With r2SCAN, we obtain for the 12 O atoms (those within 4 Å of the defect) at an O vacancy (charge 0; the missing O was bonded to 3 Ga; nearest metals Ga at 1.5 Å, Ga at 1.6 Å, Ga at 2.6 Å, In at 3.1 Å and Ga at 3.4 Å) in In-Ga-O in the amorphous phase (In:Ga at. ratio 1:2) (remark: not checked against measurements; a learned potential made the glass) a mean initial-state O 1s binding-energy shift (relative to the same atoms without the defect) of -0.24 eV.
With r2SCAN, we obtain for the 12 O atoms (those within 4 Å of the defect) at an O vacancy holding one H (charge +1; as H on metal; the missing O was bonded to 1 Ga and 3 Zn; nearest metals Zn at 1.7 Å, Zn at 2.1 Å, Ga at 2.7 Å, Zn at 2.7 Å and Ga at 3.5 Å) in amorphous In-Ga-Zn oxide (In:Ga:Zn = 1:3:6) (remark: not checked against measurements; a learned potential made the glass; without the cell's charged background, about 0.2 eV higher per unit of positive charge) a mean initial-state O 1s binding-energy shift (relative to the same atoms without the defect) of 0.03 eV.